Computed values

binding of C<sub>2</sub>O<sub>4</sub>²⁻ to [Fe(C<sub>2</sub>O<sub>4</sub>)(H<sub>2</sub>O)<sub>4</sub>] in water to give [Fe(C<sub>2</sub>O<sub>4</sub>)<sub>2</sub>(H<sub>2</sub>O)<sub>2</sub>]²⁻ and 2 H<sub>2</sub>O, ligand, in any protonation state: oxalate by PBE0-D3(BJ)/SMD//B3LYP-D4 with no outer waters (remark: the same calculation in ωB97M-V/SMD missed its lab check; the method's mean absolute error on like measurements is 10.0 log units) -> log10 of the complex formation constant at 25 °C 9.8
aqueous-phase reaction [Zn(C<sub>2</sub>H<sub>8</sub>N<sub>2</sub>)<sub>2</sub>(H<sub>2</sub>O)<sub>2</sub>]²⁺ + C<sub>2</sub>H<sub>8</sub>N<sub>2</sub> → [Zn(C<sub>2</sub>H<sub>8</sub>N<sub>2</sub>)<sub>3</sub>]²⁺ + 2 H<sub>2</sub>O, ligand, in any protonation state: ethylenediamine by ωB97M-V/C-PCM//B3LYP-D4 with no outer waters (remark: the same calculation in ωB97M-V/SMD missed its lab check) -> log10 of the complex formation constant at 25 °C 9.6
aqueous equilibrium [Au(H2O)2]⁺ + C10H12N2O8⁴⁻ ⇌ [Au(C10H13N2O8)(OH)]³⁻ + H2O, ligand, in any protonation state: ethylenediaminetetraacetate by PBE0-D3(BJ)/SMD//B3LYP-D4 with 12 explicit outer waters (remark: the same calculation in ωB97M-V/SMD missed its lab check; the method's mean absolute error on like measurements is 3.3 log units) -> log10 of the complex formation constant at 25 °C 13.4
I⁻ coordination to aqueous [GaI(H<sub>2</sub>O)<sub>5</sub>]²⁺ forming [GaI<sub>2</sub>(H<sub>2</sub>O)<sub>4</sub>]⁺ and releasing H<sub>2</sub>O by DLPNO-CCSD(T)/CBS//B3LYP-D4 plus ωB97M-V/SMD solvation with no outer waters (remark: the same calculation in ωB97M-V/SMD missed its lab check; the method's mean absolute error on like measurements is 9.5 log units) -> log10 of the complex formation constant at 25 °C 2.9
aqueous-phase reaction [Cu(C<sub>2</sub>H<sub>8</sub>N<sub>2</sub>)<sub>2</sub>(H<sub>2</sub>O)<sub>2</sub>]²⁺ + C<sub>2</sub>H<sub>8</sub>N<sub>2</sub> → [Cu(C<sub>2</sub>H<sub>8</sub>N<sub>2</sub>)<sub>3</sub>]²⁺ + 2 H<sub>2</sub>O, ligand, in any protonation state: ethylenediamine by LC-ωPBE-D3(BJ)/SMD//B3LYP-D4 with no outer waters (remark: the same calculation in ωB97M-V/SMD missed its lab check; the method's mean absolute error on like measurements is 10.4 log units) -> log10 of the complex formation constant at 25 °C 3.1
the aqueous equilibrium [Pd(C2H4NO2)(H2O)2]⁺ + C2H4NO2⁻ ⇌ [Pd(C2H4NO2)2] + 2 H2O, ligand, in any protonation state: glycinate by ωB97M-V/SMD//B3LYP-D4 with 12 explicit outer waters (remark: this method missed its lab check; the method's mean absolute error on like measurements is 2.5 log units) -> log10 of the complex formation constant at 25 °C 12.2, ΔG°_rxn(25 °C) -69.8 kJ mol⁻¹
aqueous-phase reaction [Zn(H<sub>2</sub>O)<sub>6</sub>]²⁺ + C<sub>4</sub>H<sub>13</sub>N<sub>3</sub> → [Zn(C<sub>4</sub>H<sub>13</sub>N<sub>3</sub>)(H<sub>2</sub>O)<sub>3</sub>]²⁺ + 3 H<sub>2</sub>O, ligand, in any protonation state: diethylenetriamine by ωB97M-V/C-PCM//B3LYP-D4 with no outer waters (remark: the same calculation in ωB97M-V/SMD missed its lab check) -> log10 of the complex formation constant at 25 °C 20.3
[Mn(H<sub>2</sub>O)<sub>6</sub>]³⁺(aq) + C<sub>6</sub>H<sub>5</sub>O<sub>7</sub>³⁻(aq) ⇌ [Mn(C<sub>6</sub>H<sub>5</sub>O<sub>7</sub>)(H<sub>2</sub>O)<sub>3</sub>](aq) + 3 H<sub>2</sub>O, ligand, in any protonation state: citrate by r²SCAN-D4/SMD//B3LYP-D4 with 12 explicit outer waters (remark: the same calculation in ωB97M-V/SMD missed its lab check; the method's mean absolute error on like measurements is 2.9 log units) -> log10 of the complex formation constant at 25 °C 23.5
aqueous-phase ligand substitution step [Fe(C<sub>3</sub>H<sub>4</sub>N<sub>2</sub>)(H<sub>2</sub>O)<sub>5</sub>]²⁺ + C<sub>3</sub>H<sub>4</sub>N<sub>2</sub> ⇄ [Fe(C<sub>3</sub>H<sub>4</sub>N<sub>2</sub>)<sub>2</sub>(H<sub>2</sub>O)<sub>4</sub>]²⁺ + H<sub>2</sub>O, ligand, in any protonation state: imidazole by ωB97M-V/SMD//B3LYP-D4 with no outer waters (remark: this method missed its lab check; the method's mean absolute error on like measurements is 9.3 log units) -> log10 of the complex formation constant at 25 °C 2.5, ΔG°_rxn(25 °C) -14.1 kJ mol⁻¹
reaction [Ba(H<sub>2</sub>O)<sub>9</sub>]²⁺ + C<sub>2</sub>H<sub>4</sub>NO<sub>2</sub>⁻ ⇌ [Ba(C<sub>2</sub>H<sub>4</sub>NO<sub>2</sub>)(H<sub>2</sub>O)<sub>8</sub>]⁺ + H<sub>2</sub>O in aqueous solution, ligand, in any protonation state: glycinate by r²SCAN-D4/SMD//B3LYP-D4 with no outer waters (remark: the same calculation in ωB97M-V/SMD missed its lab check; the method's mean absolute error on like measurements is 10.1 log units) -> log10 of the complex formation constant at 25 °C 4.4
complex formation equilibrium [Sc(H<sub>2</sub>O)<sub>7</sub>]³⁺ + C<sub>6</sub>H<sub>4</sub>O<sub>2</sub>²⁻ ⇄ [Sc(C<sub>6</sub>H<sub>4</sub>O<sub>2</sub>)(H<sub>2</sub>O)<sub>4</sub>]⁺ + 3 H<sub>2</sub>O in aqueous medium, ligand, in any protonation state: catecholate by ωB97M-V/SMD//B3LYP-D4 with 12 explicit outer waters (remark: this method missed its lab check; the method's mean absolute error on like measurements is 2.5 log units) -> log10 of the complex formation constant at 25 °C 21.1, ΔG°_rxn(25 °C) -120.2 kJ mol⁻¹
complex formation equilibrium [Mo(H<sub>2</sub>O)<sub>6</sub>]³⁺ + C<sub>3</sub>H<sub>2</sub>O<sub>4</sub>²⁻ ⇄ [Mo(C<sub>3</sub>H<sub>2</sub>O<sub>4</sub>)(H<sub>2</sub>O)<sub>4</sub>]⁺ + 2 H<sub>2</sub>O in aqueous medium, ligand, in any protonation state: malonate by ωB97M-V/SMD//B3LYP-D4 with 12 explicit outer waters (remark: this method missed its lab check; the method's mean absolute error on like measurements is 2.5 log units) -> log10 of the complex formation constant at 25 °C 15.7, ΔG°_rxn(25 °C) -89.4 kJ mol⁻¹
reaction [VO(H<sub>2</sub>O)<sub>5</sub>]²⁺ + C<sub>2</sub>H<sub>3</sub>O<sub>2</sub>⁻ ⇌ [VO(C<sub>2</sub>H<sub>3</sub>O<sub>2</sub>)(H<sub>2</sub>O)<sub>4</sub>]⁺ + H<sub>2</sub>O in aqueous solution, ligand, in any protonation state: acetate by r²SCAN-D4/SMD//B3LYP-D4 with 12 explicit outer waters (remark: the same calculation in ωB97M-V/SMD missed its lab check; the method's mean absolute error on like measurements is 2.9 log units; a structure keeps a stray imaginary mode) -> log10 of the complex formation constant at 25 °C 5.5
reaction [Ru(H<sub>2</sub>PO<sub>4</sub>)<sub>2</sub>(H<sub>2</sub>O)<sub>4</sub>]⁺ + H<sub>2</sub>PO<sub>4</sub>⁻ ⇌ [Ru(H<sub>2</sub>PO<sub>4</sub>)<sub>3</sub>(H<sub>2</sub>O)<sub>3</sub>] + H<sub>2</sub>O in water, ligand, in any protonation state: phosphate by ωB97M-V/SMD//B3LYP-D4 with no outer waters (remark: this method missed its lab check; the method's mean absolute error on like measurements is 9.3 log units) -> log10 of the complex formation constant at 25 °C 7.8, ΔG°_rxn(25 °C) -44.2 kJ mol⁻¹
the aqueous equilibrium [Cu(C6H5N3)(H2O)2]⁺ + C6H5N3 ⇌ [Cu(C6H5N3)2(H2O)]⁺ + H2O, ligand, in any protonation state: benzotriazole by r²SCAN-D4/SMD//B3LYP-D4 with no outer waters (remark: the same calculation in ωB97M-V/SMD missed its lab check; the method's mean absolute error on like measurements is 10.1 log units) -> log10 of the complex formation constant at 25 °C 3.2
reaction [Co(H<sub>3</sub>SiO<sub>4</sub>)(H<sub>2</sub>O)<sub>5</sub>]²⁺ + H<sub>3</sub>SiO<sub>4</sub>⁻ ⇌ [Co(H<sub>3</sub>SiO<sub>4</sub>)<sub>2</sub>(H<sub>2</sub>O)<sub>4</sub>]⁺ + H<sub>2</sub>O in aqueous solution, ligand, in any protonation state: silicate by PBE0-D3(BJ)/SMD//B3LYP-D4 with no outer waters (remark: the same calculation in ωB97M-V/SMD missed its lab check; the method's mean absolute error on like measurements is 10.0 log units) -> log10 of the complex formation constant at 25 °C 17.2
aqueous complexation reaction [Rh(H<sub>2</sub>O)<sub>6</sub>]³⁺ + C<sub>6</sub>H<sub>4</sub>N<sub>3</sub>⁻ = [Rh(C<sub>6</sub>H<sub>5</sub>N<sub>3</sub>)(OH)(H<sub>2</sub>O)<sub>4</sub>]²⁺ + H<sub>2</sub>O, ligand, in any protonation state: benzotriazole by LC-ωPBE-D3(BJ)/SMD//B3LYP-D4 with no outer waters (remark: the same calculation in ωB97M-V/SMD missed its lab check; the method's mean absolute error on like measurements is 10.4 log units) -> log10 of the complex formation constant at 25 °C 25.7